DFT results

crystal & system & method & remark & energy per atom above the bulk-metal reference [eV] & cluster binding energy per atom with respect to atoms in vacuum (> 0 if bound) [eV] & splitting energy into 3-atom + 2-atom adsorbed clusters [eV] \\
\hline
Rh5 cluster adsorbed on the clean (-111) surface of monoclinic ZrO$_{2}$ & best structure from the search, no reaction with the substrate & rev-vdW-DF2 & the same calculation in r2SCAN+rVV10 missed its lab check & 1.91 & 4.21 & 2.51 \\